| Compound | Case | Method | Remark | Result |
|---|---|---|---|---|
| TiO₂ in the rutile structure | (100) film at -2% biaxial strain, space group Pnnm, the ideal rutile cell's axes, single domain at 0 K and fixed strain | DFT-PBEsol | the same calculation in r2SCAN+rVV10 missed its lab check; undoped rutile TiO2 comes out much too soft | average static dielectric constant 260; static out-of-plane permittivity 312; a-axis static dielectric constant 312; static permittivity in the b direction 161; static permittivity parallel to the c axis 308 |
| P21/c ZrO₂ with 18.8% of the cations replaced by Fe, charge-balanced by O vacancies at 4.69% site concentration | stress-free, one quasi-random Zr26Fe6O61 cell | DFT-PBEsol | the gap is narrow, which makes responses unsure; an electronic state is unsure | direction-averaged clamped-strain static permittivity 21.4; minimum principal static dielectric constant (clamped, constant strain) 18.3; median principal value of the static relative permittivity tensor, constant strain 22.6; highest principal static relative permittivity at constant strain 23.4 |
| rutile-structured TiO₂ with Ti-site co-substitution of 4 Mg and 8 Ta per 12-f.u. supercell | lowest arrangement found, stress-free, space group P42/mnm, the ideal rutile cell's axes a ≤ b, single domain at 0 K and fixed strain | DFT-PBEsol | the same calculation in r2SCAN+rVV10 missed its lab check; undoped rutile TiO2 comes out much too soft | average static dielectric constant 31.0; a-axis static dielectric constant 30.6; static permittivity in the b direction 30.6; static permittivity parallel to the c axis 31.9 |
| monoclinic (P21/c) Hf0.5Zr0.5O2 with Ge on 6.25% of the cation sites | stress-free, one quasi-random Hf15Zr15Ge2O64 cell | DFT-r2SCAN | - | direction-averaged clamped-strain static permittivity 19.1; minimum principal static dielectric constant (clamped, constant strain) 16.2; median principal value of the static relative permittivity tensor, constant strain 19.6; highest principal static relative permittivity at constant strain 21.5 |